{"formula": "Ba3Bi2O6", "sg": "I4/mmm", "case": "electrons", "xc": "r²SCAN + spin-orbit coupling", "remark": "The undoped crystal's own electrons and holes change the coefficient by 10 μV/K or more up to 10¹⁸ per cm³ at 600 K and up to 10¹⁹ at 900 K, and the second set's often at heavier doping and lower temperature too. Those values, of which some even have their sign reversed, hang on the gap, and on giving electrons and holes the same relaxation time. r2SCAN usually makes a gap too narrow. HSE06 gives these bands a gap of 1.01 eV", "maximum S²σ/τ at 300 K [×10¹⁰ W/(m K² s)]": 19, "maximum S²σ/τ at 600 K [×10¹⁰ W/(m K² s)]": 29, "maximum S²σ/τ at 900 K [×10¹⁰ W/(m K² s)]": 35}
{"formula": "dysprosium iridium silicide (DyIr₂Si₂)", "sg": "I4/mmm, tetragonal", "xc": "DFT (r2SCAN)", "superconducting energy gap in the absence of 4f moments [meV]": 0.016, "London penetration depth λ_L without 4f magnetic moments [nm]": 51, "ξ (no 4f moments) [nm]": 5500, "γ (with electron-phonon mass enhancement) [mJ/(K² mol of formula units)]": 6.3, "N(E_F) for both spins [per eV per atom]": 0.40, "ħΩ_p [eV]": 4.5}
{"formula": "indium sulfide (In₄S₃)", "sg": "Pnnm, orthorhombic", "case": "evaluated at temperature T = 300 K", "xc": "r²SCAN+rVV10", "third-order force as a percentage of the second-order force for classical thermal displacements": 22, "100 × τ_4ph⁻¹/τ_total⁻¹ for heat-carrying modes": 17, "tunnelling contribution as a percentage of thermal conductivity": 18}
{"formula": "In3AsSe3", "sg": "Cm", "case": "holes", "xc": "r²SCAN + spin-orbit coupling", "remark": "The undoped crystal's own electrons and holes change the coefficient by 10 μV/K or more up to 10¹⁸ per cm³ at 600 K and up to 10¹⁹ at 900 K, and the second set's often at heavier doping and lower temperature too. Those values, of which some even have their sign reversed, hang on the gap, and on giving electrons and holes the same relaxation time. r2SCAN usually makes a gap too narrow. HSE06 gives these bands a gap of 0.91 eV", "Seebeck coefficient (1e+18 cm⁻³ doping, 900 K) [uV/K]": -160, "Seebeck coefficient (1e+19 cm⁻³ doping, 900 K) [uV/K]": 227, "Seebeck coefficient (1e+20 cm⁻³ doping, 900 K) [uV/K]": 284, "Seebeck coefficient (1e+21 cm⁻³ doping, 900 K) [uV/K]": 90}